- an extra Ir atom in amorphous WO3, charge +3, mean over cells: HSE06 on r2SCAN geometries (remark: not checked against measurements; a learned potential made the glass; a saddle is unconfirmed; the glass settles at the lowest site, which raises the barrier; may be too low, as a lower state was found; a lower path may be missing) energy barrier to migrate 10 Å from the most stable site 3.96 eV
- amorphous LaAlO3 with one added Ni atom, charge +2, mean over cells: DD-PBE0 on r2SCAN geometries (remark: not checked against measurements; a learned potential made the glass; a lower path may be missing; an electronic state is unsure) energy barrier to migrate 10 Å from the most stable site 2.59 eV
- amorphous Al2O3 with one added Ta atom, charge 0, mean over cells: r2SCAN+rVV10 on r2SCAN geometries (remark: not checked against measurements; a learned potential made the glass; a lower path may be missing) energy barrier to migrate 10 Å from the most stable site 4.78 eV
- amorphous LaAlO3 with one added Ca atom, charge +2, mean over cells: HSE06 on r2SCAN geometries (remark: not checked against measurements; a learned potential made the glass) energy barrier to migrate 10 Å from the most stable site 2.99 eV
- amorphous Ge2As3Se5 with one added Rh atom, charge 0, mean over cells: r2SCAN+rVV10 on r2SCAN geometries (remark: not checked against measurements; a learned potential made the glass; charge or spin leaves the guest in some cells; the guest binds to a flaw of the glass in some cells; the glass settles at the lowest site, which raises the barrier) energy barrier to migrate 10 Å from the most stable site 1.62 eV
- amorphous ZrSiO4 with one added Ru atom, charge 0, mean over cells: DD-PBE0 on r2SCAN geometries (remark: not checked against measurements; a learned potential made the glass; an electronic state is unsure) energy barrier to migrate 10 Å from the most stable site 2.02 eV